Calculated properties

With r2SCAN+rVV10, we obtain for the etch step (*Ge)2(*GeH)Ge(OH) + HBr(g) → (*Ge)2(*GeH)GeBr + H2O(g) (HBr replacing OH) on Ge(100)-(2×1), with one OH and one H on each dimer, and every OH on the same side of the row (at the Ge that starts bonded to O at 1.80, Ge at 2.44, Ge at 2.45 and Ge at 2.52 Å, whose 1.80 Å bond breaks, 1.28 nm² cell) (remark: the saddle covers only a later part of the step) a Ge-Br distance at the transition state (a bond that the reaction forms) of 2.61 Å, a O-H distance at the transition state (a bond that the reaction forms) of 0.97 Å, a bromine–hydrogen separation in the transition state for the bond that breaks of 2.44 Å and a germanium–oxygen separation in the transition state for the bond that breaks of 2.32 Å.